DFT results

Ni2UB2C [I4/mmm] by PET-OMat-S (machine-learned potential) → formation energy per atom -0.42 eV atom⁻¹
Sc4MnRu [Pmmn] by PET-OMat-S (machine-learned potential) → formation energy per atom -0.16 eV atom⁻¹
Cs2LiYI6 [Fm-3m] by DFT-LDA (remark: doubtful: it includes the strain energy of another functional's geometry) → formation energy per atom -1.77 eV atom⁻¹
VSiSe [P4/nmm] by rev-vdW-DF2 → formation energy per atom -0.48 eV atom⁻¹
BiSnAg [I4mm] by BEEF-vdW → formation energy per atom 0.08 eV atom⁻¹
Pd3ZrSi5 [Imm2] by LAK (remark: doubtful: it includes the strain energy of another functional's geometry) → formation energy per atom -0.07 eV atom⁻¹
ZnFe6Ge [P4/mmm] by HSE06 hybrid DFT (remark: doubtful: it relaxed to a cell whose proportions differ from the given one's by over 8%) → formation energy per atom -0.06 eV atom⁻¹
V2Hf2C3N [R-3m] by r2SCAN+SOC → formation energy per atom -1.02 eV atom⁻¹
FeRu2V5 [I4/mmm] by MACE-MPA-0 (machine-learned potential) → formation energy per atom -0.26 eV atom⁻¹
Sn8NiCu [C222] by PET-OMat-S (machine-learned potential) → formation energy per atom -0.05 eV atom⁻¹
TlLu3C [Pm-3m] by rSCAN (remark: doubtful: it includes the strain energy of another functional's geometry) → formation energy per atom -0.68 eV atom⁻¹
Pd3CoGeSi3 [Pm] by r2SCAN+rVV10 (remark: doubtful: it includes the strain energy of another functional's geometry) → formation energy per atom -0.46 eV atom⁻¹
RuPd2ZrSi4 [Pm] by DFT (PBEsol) → formation energy per atom -0.59 eV atom⁻¹
CaSrBa2P2O [Cmme] by r2SCAN meta-GGA → formation energy per atom -1.85 eV atom⁻¹
In3Cu2Ti3 [P-62m] by SevenNet-l3i5 (machine-learned potential) → formation energy per atom -0.15 eV atom⁻¹
Ga2CuPd [P4/mmm] by SevenNet-l3i5 (machine-learned potential) → formation energy per atom -0.32 eV atom⁻¹
Mg2PN3 [Cmc2_1] by DFT (PBEsol) → formation energy per atom -1.08 eV atom⁻¹
Ni2CoTa3Si3 [P3m1] by TPSS (remark: doubtful: it includes the strain energy of another functional's geometry) → formation energy per atom -0.07 eV atom⁻¹
HfPbS3 [R-3] by HSE06 hybrid DFT → formation energy per atom -1.23 eV atom⁻¹
Ta2PtNiCu2Al2 [P-4m2] by DFT (PBEsol) → formation energy per atom -0.34 eV atom⁻¹
LaGaTeSe [Pm] by DFT (PBEsol) → formation energy per atom -1.24 eV atom⁻¹
Sr2Au4AgSn3 [P-4m2] by r2SCAN+rVV10 (remark: doubtful: it includes the strain energy of another functional's geometry) → formation energy per atom -0.57 eV atom⁻¹
TlLaTe2 [R-3m] by MACE-MPA-0 (machine-learned potential) → formation energy per atom -1.19 eV atom⁻¹
Ba3PtPd8 [R-3m] by HSE06 hybrid DFT → formation energy per atom -0.63 eV atom⁻¹